First-principles data

| crystal | case | method | remark | result |
|---|---|---|---|---|
| wz-AlN with Hf and compensating vacancies on 6.25% and 2.08% of the cation lattice sites, respectively | (0001) film at -3% biaxial strain, one quasi-random Al44Hf3N48 cell, single domain | r2SCAN+rVV10 | not checked against measurements | C11 420 GPa; C12 182 GPa; C13 116 GPa; C33 414 GPa; C44 95 GPa |
| ZrO2 (polar orthorhombic, Pca2_1) co-doped with Y on 3.12% and Sc on 3.12% of cation sites, with charge-compensating vacancies on 1.56% of the O sublattice | stress-free, one quasi-random Zr30YScO63 cell, single domain, axis 1 the long one and 3 along the polarization as counted from fluorite | DFT-r2SCAN | not checked against measurements | C11 341 GPa; C22 375 GPa; C33 376 GPa; C23 126 GPa; C13 104 GPa; C12 135 GPa |
| Na-Al co-doped wurtzite ZnO with 4.17% Na and 4.17% Al on the cation sites | stress-free, one quasi-random Zn44Na2Al2O48 cell, single domain | r2SCAN+rVV10 | not checked against measurements | C11 205 GPa; C12 128 GPa; C13 113 GPa; C33 213 GPa; C44 37 GPa |
| ZrO2 (polar orthorhombic, Pca2_1) co-doped with Al on 12.5% and Ti on 6.25% of cation sites, with charge-compensating vacancies on 3.12% of the O sublattice | stress-free, one quasi-random Zr26Al4Ti2O62 cell, single domain, axis 1 the long one and 3 along the polarization as counted from fluorite | DFT (LDA) | not checked against measurements | C11 287 GPa; C22 322 GPa; C33 326 GPa; C23 112 GPa; C13 83 GPa; C12 118 GPa |
| polar orthorhombic (Pca21) ZrO2 with Tm on 12.5% of the cation sites and compensating vacancies on 3.12% of the O sites | stress-free, one quasi-random Zr28Tm4O62 cell, single domain, axis 1 the long one and 3 along the polarization as counted from fluorite | r2SCAN+rVV10 | not checked against measurements | C11 344 GPa; C22 389 GPa; C33 383 GPa; C23 135 GPa; C13 110 GPa; C12 140 GPa |
| Pca2₁ ZrO2 with 6.25% Ti on the cation sites | (001) film at +2% biaxial strain, one quasi-random Zr30Ti2O64 cell, single domain, axis 1 the long one and 3 along the polarization as counted from fluorite | DFT-r2SCAN | not checked against measurements | C11 165 GPa; C22 344 GPa; C33 345 GPa; C23 109 GPa; C13 46 GPa; C12 41 GPa |
| Mg-Zr co-doped wurtzite GaN with 25% Mg and 25% Zr on the cation sites | stress-free, one quasi-random Ga24Mg12Zr12N48 cell, single domain | DFT (LDA) | not checked against measurements | C11 252 GPa; C12 134 GPa; C13 121 GPa; C33 162 GPa; C44 73 GPa |
| polar orthorhombic (Pca21) ZrO2 with Y on 12.5% of the cation sites, Ti on 6.25% of the cation sites and compensating vacancies on 3.12% of the O sites | stress-free, one quasi-random Zr26Y4Ti2O62 cell, single domain, axis 1 the long one and 3 along the polarization as counted from fluorite | DFT (LDA) | not checked against measurements; the polar phase is strongly distorted | C11 351 GPa; C22 393 GPa; C33 382 GPa; C23 136 GPa; C13 116 GPa; C12 148 GPa |